Calculated properties

We ran r2SCAN on Ti3MnIr2 (space group P4/mmm) and found that its Ir quadrupolar coupling magnitude is 137 MHz and its maximum iridium nuclear quadrupole resonance (NQR) frequency is 68.6 MHz.
When Ca₃EuPt₂Si₆ (space group #191) is calculated with r2SCAN, the Eu quadrupolar coupling magnitude is 2.18 MHz, the maximum europium nuclear quadrupole resonance (NQR) frequency is 0.653 MHz, the platinum electric field gradient (V_zz) is 51.7 ×10²¹ V/m², the EFG asymmetry parameter η at the Pt site is 0.00 and the EFG asymmetry parameter η at the Si site is 0.01.
When Mg₄NiIr (space group #123) is calculated with r2SCAN, the Ir quadrupolar coupling magnitude is 284 MHz and the maximum iridium nuclear quadrupole resonance (NQR) frequency is 142 MHz.
We ran r2SCAN on Sc₂HfPt₃ (space group #71) and found that its Hf quadrupolar coupling magnitude is 701 MHz and its maximum hafnium nuclear quadrupole resonance (NQR) frequency is 145 MHz.
We ran r2SCAN on Ti₂MnIr₂AgGa₂ (space group #115) and found that its Mn quadrupolar coupling magnitude is 0.569 MHz and its maximum manganese nuclear quadrupole resonance (NQR) frequency is 0.171 MHz.
When Sr₂HgBr₆ (space group #14) is calculated with r2SCAN+rVV10, the Hg quadrupolar coupling magnitude is 154 MHz and the maximum mercury nuclear quadrupole resonance (NQR) frequency is 81.5 MHz.
We ran r2SCAN on TiAuGaAl (space group #47) and found that its Au quadrupolar coupling magnitude is 263 MHz and its maximum gold nuclear quadrupole resonance (NQR) frequency is 136 MHz.
We ran r2SCAN on Ca₂PdAuAl₄ (space group #38) and found that its Au quadrupolar coupling magnitude is 166 MHz and its maximum gold nuclear quadrupole resonance (NQR) frequency is 86.6 MHz.